Q: What does RPBE//rev-vdW-DF2 give for the reaction Hf(N(CH3)2)3Cp(NH)* → Hf(HN(CH3)2)(N(CH3)2)2CpN* on Hf/N-terminated HfN(100) (remark: this method puts whole depositions too far uphill)?
A: The reaction energy (each species adsorbed separately) is 0.46 eV.

Q: What does RPBE give for a single gold atom on the (100) face of iron (remark: the same calculation in r2SCAN+rVV10 missed its lab check on metal adatoms)?
A: The adsorption energy from the free atom (negative if bound) is -3.102 eV.

Task: estimate the r²SCAN+rVV10 result for the band of the Al-O stretch of O bonded to three Al and Hf (mixed with the antisymmetric Al-O stretch of O bonded to three Al and Hf; Hf-O stretch of O bonded to three Al and Hf; one mode per cell) at the reacting site after the step HfCl4 → HfCl3* + Cl* on clean α-Al$_2$O$_3$(0001) surface (1.4 nm² cell) (remark: not checked against measurements; other bonds also changed, which the equation doesn't show; the product may have lower forms).
Answer: infrared intensity (per cell, field normal to the surface) 75 km/mol

Q: What does r²SCAN+rVV10 give for the band of the Ga-O stretch of O bonded to two Ga and In (mixed with the In-O stretch of O bonded to two Ga and In; one mode per cell) at the reacting site after the step O-GaMe2* + H2O → O-GaMe(OH)* + CH4 (earlier: GaMe3 binds at O-H and loses Me as CH4) on amorphous InGaZnO4 with 6.9 OH per nm² (1.2 nm² cell) (remark: such values missed their lab check in r2SCAN+rVV10; one small patch, and a learned potential made the glass; the product may have lower forms)?
A: The harmonic wavenumber is 658 cm-1 and the harmonic wavenumber with D in place of H is 658 cm-1.

Task: estimate the DFT (r2SCAN) result for Cd incorporated on the Ga sublattice in gallium phosphide (GaP) (in its lowest form at each charge) (remark: not checked against measurements).
Answer: relaxation volume (charge -1, Fermi level at the valence band top) 8.7 Å³, relaxation volume (charge -1, Fermi level at the conduction band bottom) 11.8 Å³, slope of the formation energy with tensile biaxial strain in the (001) plane (charge -1, Fermi level at the valence band top) -55 meV/% and slope of the formation energy with tensile strain under uniaxial stress along [110] (charge -1, Fermi level at the valence band top) -27 meV/%

Task: estimate the ωB97X-D3(BJ) result for the gas-phase protolysis Pt(CH3)(cod)Cl + HCl → Pt(cod)Cl2 + CH4 (cod: 1,5-cyclooctadiene).
Answer: Pt-Cl distance (new bond in the first product) 2.29 Å, Pt-Cl Mayer bond order (new bond in the first product) 0.81, Hirshfeld charge on the Pt in the first product 0.42 e, H-C distance (new bond in the second product) 1.10 Å and H-C Mayer bond order (new bond in the second product) 1.00

Task: estimate the DFT (r2SCAN) result for an In atom (bonded to 6 O at 2.10 to 2.28 Å) in amorphous oxide of In and Zn in the atomic ratio 1:2 (defect-free, quenched sample 5) (remark: such values missed their lab check, which had only other elements; a learned potential made the glass; the sign means little, as η is near 1).
Answer: quadrupole coupling C_Q of ¹¹⁵In 111 MHz and field-gradient asymmetry η 0.99

Task: estimate the LAK on r²SCAN geometries result for a Zn atom (bonded to 5 O; 2.99 Å from the defect) at an O vacancy with one H 3.6 Å away (charge -1; as H on metal; the missing O was bonded to 3 In and 1 Ga; the metals nearest to the vacant site are Zn at 1.5 Å, Ga at 1.6 Å, In at 2.5 Å, Zn at 2.8 Å and Zn at 3.5 Å) in amorphous In-Ga-Zn oxide (In:Ga:Zn = 3:1:2) (remark: such values missed their lab check; a learned potential made the glass; it may ionize in a larger cell; metals trap two of the electrons, and in HSE06 such forms are almost never as stable as charge +1).
Answer: quadrupole coupling C_Q of ⁶⁷Zn -17.9 MHz